Simulation summary

formula & space group & system & method & result & experiment \\
\hline
Bi2 O6 Ti1 Zn1 & R3 & - & HSE06 & computed smallest direct gap 4.163 eV & - \\
4H-SiC & - & - & rSCAN & computed smallest direct gap 3.804 eV & SiC (cubic, F-43m): smallest direct gap = 6.0 eV (300 K) \\
Na2LiS3 & Cm & - & GW (G0W0 from HSE06) & computed smallest direct gap 4.274 eV & - \\
Ge1 Se6 Si1 Zn2 & R3 & ε_[0001] = +0.75%, uniaxial & DD-r²SCANH & computed smallest direct gap 1.218 eV & - \\
Au1 P1 S2 & Cm & ε_[001] = +1.6%, uniaxial & DD-RSH-CAM+SOC & computed smallest direct gap 1.120 eV & - \\
cubic Cu3N & - & +3% strain along the [111] axis, no transverse cell relaxation & CAM-B3LYP & computed smallest direct gap 4.425 eV; energy relative to the unstrained cell 5.519 meV/atom; uniaxial stress, positive in tension 4.104 GPa & Cu3N (Pm-3m): smallest direct gap = 1.79 eV (direct Tauc gap, N-rich film sputtered in pure N2 at 3.5 Pa, surface oxidised, transmission) \\
F6 Hg1 Pd1 & R-3 & in the NiHgF6 lattice & GW (G0W0 from r²SCAN) & computed smallest direct gap 4.215 eV & - \\
Zn3SSe2 & Imm2 & - & HSE06 & computed smallest direct gap 2.679 eV & - \\